DFT results

Ag3TaS4 (space group P-43m), W on Ta's site; DD-RSH-CAM; (+/0) defect level above the top of the valence band 1.46 eV; (+/0) defect level below the bottom of the conduction band 2.27 eV; (0/−) defect level above the top of the valence band 2.80 eV; (0/−) defect level below the bottom of the conduction band 0.93 eV
2H-WS2 (space group P63/mmc), Na on W's site; r²SCAN+rVV10 with HSE06 band edges (remark: further charges may be stable); (0/−) defect level above the top of the valence band 0.26 eV; (−/2−) defect level above the top of the valence band 0.97 eV; (−/2−) defect level below the bottom of the conduction band 0.61 eV; (2−/3−) defect level above the top of the valence band 1.53 eV; (2−/3−) defect level below the bottom of the conduction band 0.04 eV